Computed values

the gas-phase dissociation Y(EtCp)3 → Y(EtCp)2 + EtCp was studied in r2SCAN-D4//ωB97X-D3(BJ) (remark: not checked against measurements), where its BDE at 0 K equals 3.82 eV.
An O atom (of a hydroxyl; neighbours Zn at 1.98 Å (which has 4 O), In at 2.32 Å (6 O), In at 2.37 Å (7 O); H at 0.990 Å; 0.99 Å from the defect) at interstitial H (charge -1; as a hydroxyl; nearest metals In at 2.6 Å, Zn at 2.6 Å, Ga at 2.7 Å, In at 2.7 Å and In at 2.7 Å) in InGaZnO₄ (amorphous) was studied in HSE06 ΔSCF on r2SCAN geometries (remark: a learned potential made the glass; metals trap two of the electrons, and in HSE06 such forms are almost never as stable as charge +1; without the cell's charged background, about 0.2 eV higher per unit of positive charge), where its O 1s core-level shift (CLS) from the mean O binding energy in the pristine film equals -0.04 eV.
the reaction Ni(CH2CHCH2)* → Ni(CH2CHCH)* + H* on Al/Ni-terminated NiAl(110) precovered with 6.4 Al(CH3) per nm² (0.94 nm² cell) was studied in rev-vdW-DF2 (remark: this method puts whole depositions too far uphill; the layer rearranges into a higher form than its reference, and a lower one may exist; an adsorbed state may be short-lived), where its ΔE of reaction with adsorbates at infinite separation equals 1.05 eV.
Within B2GP-PLYP-D3(BJ)//ωB97X-D3(BJ), gaseous RhCp(PMe3) (name: (cyclopentadienyl)(trimethylphosphine)rhodium) (remark: not checked against measurements) is found to have a vertical detachment energy (VDE) of the anion of 1.32 eV.
the reaction Ti(N(CH3)2)2Cl* + AlH(CH3)2Cl* → TiH(N(CH3)2)2Cl* + Al(CH3)2Cl* on Al-terminated Al3Ti(110) was studied in r2SCAN+rVV10//rev-vdW-DF2 (remark: the same calculation in rev-vdW-DF2 missed its lab check; only an estimate, as no saddle converged), where its activation energy E_a (reference: reactants adsorbed separately) equals 0.42 eV.
the gas-phase dissociation MoF5(NHMe) → MoF5 + NHMe was studied in r2SCAN-D4//ωB97X-D3(BJ) (remark: not checked against measurements), where its BDE at 0 K equals 2.40 eV.
Within ωB97X-D3(BJ), gaseous ZrHCl⁻ (doublet, anion of: chlorohydridozirconium) is found to have a distance between the zirconium and hydrogen atoms of 1.943 angstrom, a distance between the zirconium and chlorine atoms of 2.432 angstrom and an angle between the Zr–Cl and Zr–H bonds of 153 °.
the reaction Ta(C2H5)I4* → Ta(C2H4)I4* + H* on Al-terminated Al3Ta(110) was studied in harmonic transition-state theory on rev-vdW-DF2 (remark: this method missed its lab check on barriers), where its lg(k_fwd/s⁻¹) at 200 °C equals -0.7, its lg(k_fwd/s⁻¹) at 300 °C equals 1.6 and its lg(k_fwd/s⁻¹) at 400 °C equals 3.2.
Substitutional gallium on the phosphorus site in ZB indium monophosphide (net spin moment: 3 μB for charge +1, 2 μB for charge 0) was studied in r2SCAN (remark: the same atoms are lower as another defect; the spin is unsure; such energies were too low in their lab check), where its E_em^vert (e⁻ capture, initial q = +1) equals 0.55 eV, its vertical absorption energy for exciting an electron from the defect at charge 0 to the conduction band equals 1.02 eV and its vertical optical ionization energy, hole to the valence band, initial charge state +1 equals 0.48 eV.
Within r2SCAN on r2SCAN+rVV10 geometries, intact adsorbed GaEt3 on OH-terminated amorphous HfO₂ (6.7 OH nm⁻²) (coverage = 0.84/nm2) (remark: one small patch, and a learned potential made the glass) is found to have a change in the vacuum energy level from the adsorbate-free to the adsorbate-covered surface of 0.51 eV.
Within transition-state theory on optB88-vdW//r2SCAN+rVV10, MoCl5 adsorbed on a full inhibitor layer of acetylacetone (enol) (bound by Hacac → C5H7O2* + ½ H2; 3.4 per nm²), less one molecule per cell, on clean (100)-oriented TiN surface (cell footprint 1.78 nm²) (remark: not checked against measurements; with estimated vibrations) is found to have an Arrhenius E_a for molecular desorption at 400 °C of 2.87 eV, a log10 k_des (k_des in s⁻¹) for desorption of the intact molecule at 250 °C of -8.4, a log10 k_des (k_des in s⁻¹) for desorption of the intact molecule at 400 °C of -2.2 and a log10 k_des (k_des in s⁻¹) for desorption of the intact molecule at 550 °C of 1.7.
the reaction CH3CC* + O* → CH2CC* + OH* on Mo(110) was studied in harmonic transition-state theory on r2SCAN+rVV10//rev-vdW-DF2 (remark: the same calculation in rev-vdW-DF2 missed its lab check on barriers), where its log10 of the forward rate constant in s⁻¹ at 200 °C, per site at unit coverages equals -4.9, its log10 of the forward rate constant in s⁻¹ at 300 °C, per site at unit coverages equals -1.8, its log10 of the forward rate constant in s⁻¹ at 400 °C, per site at unit coverages equals 0.4 and its log10 of the reverse rate coefficient in s⁻¹ per surface site at 300 °C, for unit coverages of the reacting species equals 9.3.
Within HSE06, an O vacancy near the interface of amorphous Al2O3 on amorphous InGaZnO4 (5.1 Å into the amorphous InGaZnO4 from interface 1, at a site bonded to 2 Ga + 2 Zn) (remark: one site in one model; one charge is only metastable; includes a wider rearrangement of the stack; not converged with the cell's size; a lower structure may be missing; this method missed its lab check; includes rebonding) is found to have a vertical charge transition level above the VBM of amorphous InGaZnO₄ (charge +1 → +2) of 1.75 eV, an E_rel (q: +1 → +2, after the vertical transition) of 2.27 eV and a mass-weighted displacement ΔQ between charge states +2 and +1 of 28.9 amu^½ Å.
Within HSE06, Al₄Sr₁₀Si₆O [Immm] (r2SCAN-optimized geometry with lattice parameters a < b < c) is found to have a mean Fermi velocity v_F of 4.77 ×10⁵ m/s.
Within r2SCAN, an O atom (bonded to 3 In; 3.09 Å from the defect) at an O vacancy holding two H (charge +2; as one H on metal and a hydroxyl; the missing O was bonded to 2 In and 2 Zn; nearest metals In at 2.2 Å, In at 2.6 Å, Zn at 2.7 Å, Zn at 3.0 Å and In at 3.8 Å) in amorphous multicomponent oxide with In, Ga and Zn cations in a mole ratio of 2:1:2 (remark: such values missed their lab check; a learned potential made the glass; the structure isn't a minimum in HSE06; the sign means little, as η is near 1) is found to have a NQCC C_Q for ¹⁷O of 4.15 MHz and a η (EFG) of 0.98.
the reaction cyclo[CH(SiCl3)CHCHCHCH]* → (Cp)* + SiCl3* on Si-terminated tetragonal MoSi2(112) was studied in harmonic transition-state theory on r2SCAN+rVV10//rev-vdW-DF2 (remark: the same calculation in rev-vdW-DF2 missed its lab check on barriers; the surface itself rearranges; the saddle is mainly another motion than the bond's breaking), where its log10 of the reverse rate coefficient in s⁻¹ per surface site at 300 °C, for unit coverages of the reacting species equals -3.5.
The reaction O-H* + GaMe3 → O-GaMe2* + CH4 (GaMe3 = trimethylgallium) at a full inhibitor layer of aniline (bound by aniline + OH* → C6H6N* + H2O; 4.5 per nm²) on amorphous Al2O3 with 7.2 OH per nm² (1.11 nm² cell) was studied in HSE06-D3(BJ)//r2SCAN+rVV10 (remark: not checked against measurements; one patch of a glass that a learned potential made; the slab has a lower form), where its TS energy relative to separated reactants equals 1.11 eV, its reaction barrier from the adsorbed state equals 1.55 eV, its shift of the transition-state energy by the inhibitor, inhibited less uninhibited surface, each at its best site equals 1.90 eV, its ΔE, separated reactants → adsorbed products equals 0.36 eV and its ΔE, separated reactants → separated products equals -0.89 eV.
the Σ7 (21-30)[0001] symmetric tilt grain boundary in hcp Ru was studied in PBEsol (remark: not checked against measurements), where its work of separation, W_sep equals 5.75 J m-2.
Within HSE06 (relaxed in HSE06), interstitial O in amorphous In-Ga oxide (In:Ga = 1:5) (at a site where it rests at charge 0 as a peroxide ion, with O bonded to Ga at 1.93 Å, Ga at 2.01 Å, and O bonded to Ga at 1.94 Å, Ga at 2.18 Å, Fermi level at the conduction band minimum, against ½O2) (remark: a learned potential made the glass; not checked against measurements, and a related check on crystals missed; one site in one model) is found to have a defect formation energy, q = 0 of 1.03 eV, a defect formation energy, q = -1 of 0.09 eV and a defect formation energy, q = -2 of -1.84 eV.
OsNbTe₄ [Pmn2₁] (r2SCAN-optimized geometry with lattice parameters a < b < c) was studied in HSE06 (remark: without dispersion, so weakly bound layers or chains may lie too far apart), where its mean Fermi velocity v_F equals 3.47 ×10⁵ m/s.
Within ωB97M-V//ωB97X-D3(BJ), the gas-phase dissociation C2HCl3⁻ → CCl2CH⁻ (as loosely held pieces) + Cl (parent molecule: trichloroethylene) (remark: not checked against measurements) is found to have a D(0 K) of 1.49 eV.
Within scalar-relativistic PBE0, an isolated C⁰–Mo⁰ atom pair (zero of energy at infinitely separated atoms, lowest electronic state obtained) (remark: not checked against measurements) is found to have a potential energy of interaction with the atoms 0.9 Å apart of 58.08 eV, a potential energy of interaction with the atoms 1 Å apart of 30.84 eV, a potential energy of interaction with the atoms 1.1 Å apart of 15.03 eV, a potential energy of interaction with the atoms 1.2 Å apart of 5.823 eV, a potential energy of interaction with the atoms 1.3 Å apart of 0.491 eV and a potential energy of interaction with the atoms 1.4 Å apart of -2.492 eV.
An In atom (bonded to 6 O at 2.07 to 2.28 Å) in amorphous multicomponent oxide with In, Ga and Zn cations in a mole ratio of 3:1:1 (quenched, defect-free, sample ID 2) was studied in LAK on r2SCAN geometries (remark: such values missed their lab check, which had only other elements; a learned potential made the glass), where its ¹¹⁵In NQCC (C_Q) equals -208 MHz.
MoO2Cl2 adsorbed on a full inhibitor layer of trimethoxy(propyl)silane (bound by Si(nPr)(OMe)3 + H* → SiC5H13O2* + CH4O; 2.0 per nm²), less one molecule per cell, on amorphous TiO₂ surface with an OH density of 4.1 nm⁻² (cell footprint 1.46 nm²) was studied in HSE06-D3(BJ)//r2SCAN+rVV10 (remark: not checked against measurements; one patch of a glass that a learned potential made), where its molecular adsorption energy (negative if bound) equals -1.47 eV.
the second intermediate in the aqueous cleavage of the Hf-O bond of Hf(OH)3-OAl(OH)2(H2O) (a cluster model of doped or mixed HfO2) by HF2⁻ (3 further explicit waters, etchant at 1 mol/L, a path on which the metal first binds the new group; at this point: with the bond whole and a new group other than water on the metal) was studied in ωB97M-V/SMD//B3LYP-D4, where its WBI(Hf–O_leaving) equals 0.44, its IAO charge on the central Hf atom equals 1.80 e and its q_IAO(leaving O) equals -0.88 e.
Within RPBE//r2SCAN+rVV10, the reaction H* + H* → H2(g) (recombinative desorption; both atoms leave one Si atom) with both atoms from the first of two neighbouring top atoms that aren't dimerised (SiH-H and GeH-H) on H-covered Si(001)-2×1 (2.36 nm² cell) (remark: not checked against measurements; includes a rearrangement after desorption) is found to have an energy cost of desorbing the gaseous product from the surface of -0.47 eV.
Substitutional manganese on the magnesium site in rock salt magnesium monoxide (defect conc. 1E20/cm3, q = +2, 3 unpaired e⁻, excl. free-carrier scattering) was studied in r2SCAN + T-matrix and Boltzmann transport (remark: this method missed its lab check on dopants that give free carriers; the defect's scattering is probably a little low; leaves out scattering by the defect's spin or reorientation), where its lattice thermal conductivity at room temperature with defect scattering from force-constant changes only equals 46.0 W/mK.
Within scalar-relativistic r2SCAN, an isolated pair of neutral Mo and Ta atoms (lowest electronic state found) is found to have a relative energy E_rel of the second-lowest vs. the lowest electronic configuration found at 0.35 Å of 0.23 eV, a relative energy E_rel of the second-lowest vs. the lowest electronic configuration found at 0.4 Å of 0.96 eV, a relative energy E_rel of the second-lowest vs. the lowest electronic configuration found at 0.45 Å of 0.20 eV, a relative energy E_rel of the second-lowest vs. the lowest electronic configuration found at 0.5 Å of 0.01 eV, a relative energy E_rel of the second-lowest vs. the lowest electronic configuration found at 0.6 Å of 0.11 eV and a relative energy E_rel of the second-lowest vs. the lowest electronic configuration found at 0.7 Å of 0.31 eV.
an isolated O⁰–Cd⁰ atom pair (zero of energy at infinitely separated atoms, lowest electronic state obtained) was studied in scalar-relativistic ωB97M-V (remark: not checked against measurements), where its potential energy of interaction with the atoms 0.5 Å apart equals 779.7 eV, its potential energy of interaction with the atoms 0.6 Å apart equals 427.9 eV, its potential energy of interaction with the atoms 0.7 Å apart equals 245.1 eV, its potential energy of interaction with the atoms 0.8 Å apart equals 146.2 eV, its potential energy of interaction with the atoms 0.9 Å apart equals 89.38 eV and its potential energy of interaction with the atoms 1 Å apart equals 55.00 eV.
An In atom (bonded to 5 O and 1 H; to 6 O without the defect; 2.05 Å from the defect) at an O vacancy holding one H (charge -1; as H on metal; the missing O was bonded to 4 In; nearest metals In at 1.9 Å, In at 2.4 Å, In at 2.7 Å, In at 2.9 Å and In at 3.5 Å) in amorphous multicomponent oxide with In, Ga and Zn cations in a mole ratio of 2:1:1 was studied in r2SCAN (remark: not checked against measurements; a learned potential made the glass; it may ionize in a larger cell; metals trap two of the electrons, and in HSE06 such forms are almost never as stable as charge +1; without the cell's charged background, about 0.2 eV higher per unit of positive charge; with the core hole its sign may differ), where its initial-state chemical shift of the In 1s binding energy from its mean in the defect-free film equals 0.38 eV and its In 1s BE shift (initial state only, same atom, defective minus pristine) equals 0.20 eV.
the aqueous conversion of [Zn(C2H4N4)(H2O)5]²⁺ (octahedral, singlet, ligand bound by 1 ring N, protonated at ring N) to [Zn(C2H4N4)(H2O)4]²⁺ (trigonal bipyramidal, singlet, ligand bound by 1 ring N, protonated at ring N) (balanced by liquid water; ligand, in any protonation state: 3-amino-1,2,4-triazole) was studied in PBE0-D3(BJ)/SMD//B3LYP-D4 with no outer waters (remark: not checked against measurements), where its standard Gibbs energy change at 25 °C equals 5.1 kJ/mol.
Within transition-state theory on r2SCAN+rVV10, the reaction O-H* + SiH3(NSi2H6) → O-SiH2(NSi2H6)* + H2 on SiOCH model surface of methylated a-SiO₂ (2.8 Si-CH₃/nm², 1.4 OH/nm²) (1.45 nm² surface unit cell, gas-phase pressure of 10 Pa) (remark: this method missed its lab check on sticking probabilities; one patch of a glass that a learned potential made; the slab may have a lower form; with estimated vibrations) is found to have a lg(r_net / s⁻¹) per site, competing pathways excluded, T = 150 °C of -10.8, a lg(r_net / s⁻¹) per site, competing pathways excluded, T = 250 °C of -9.0, a lg(r_net / s⁻¹) per site, competing pathways excluded, T = 350 °C of -7.8 and a lg(r_net / s⁻¹) per site, competing pathways excluded, T = 450 °C of -6.9.